1. In3S4 in Fd-3m: PET-MAD-S 1.6 (machine-learned potential) G_VRH 16.82 GPa, Young's modulus E in the Hill approximation 46.24 GPa, elastic stiffness constant C11 77.45 GPa, elastic stiffness constant C12 53.43 GPa, elastic stiffness constant C44 21.08 GPa, Hill-averaged Poisson ratio 0.375
2. CdIn2O4 in I41/amd, W substituting for Cd, 1 in 4: HSE06 hybrid DFT (remark: doubtful: the moment doesn't fit the electron count, so bands are partly filled on this k-mesh) calculated maximum gap around the Fermi energy 1.977 eV, calculated energy gap between occupied and unoccupied states 0.000 eV, net μ_spin per cell 2.25 Bohr magnetons, highest spin magnetic moment among all atomic sites 1.563 Bohr magnetons
3. Co3Ni3Cu in P6_3/m: EAM (force field) minimum optical phonon frequency ω_min at the Γ point (imaginary modes negative) 131.7 cm^-1
4. Co2Ge3O8(100) in C2/m, 14.3 Å film: DFT (PBEsol) magnetic moment per atom 0.5 Bohr magnetons per atom
5. NaHgBiF6 in P3, neutral F monovacancy (next to 2 Bi, 8 F, 1 Hg and 1 Na), 27-atom cell: LC-ωPBE calculated energy gap between occupied and unoccupied states 6.529 eV, net μ_spin per cell 1 Bohr magnetons, highest spin magnetic moment among all atomic sites 0.371 Bohr magnetons
6. ReOF2 in C2/m: r2SCAN meta-GGA density of states within about 0.2 eV of the Fermi energy 0.186 states/eV per atom
7. Sc2Mo2B3 in P-1: PET-OMAD-S (machine-learned potential) V/N 14 A^3/atom
8. TiNbNi(010) in Ima2, 12.1 Å film: r2SCAN meta-GGA density of states within about 0.2 eV of the Fermi energy 1.080 states/eV per atom
9. WMo2CrN4(11-20) in P-6m2, 7.0 Å film: HSE03+SOC E_vac − E_F 4.4 eV
10. Hf3TiCr2Si4 in Amm2: DFT (PBEsol) K_0 175 GPa
11. MgCd2HgTe4 in Amm2, neutral Te monovacancy (next to 2 Cd and 2 Hg), 32-atom cell, from the pure elements: r2SCAN meta-GGA formation enthalpy 1.8 eV
12. GeGaSbSe in P3m1, two-dimensional crystal, 2 layers: rVV10 (remark: doubtful: the gap is so narrow that the bands may be inverted) hole effective mass m_h* harmonically averaged over directions 0.166 m_e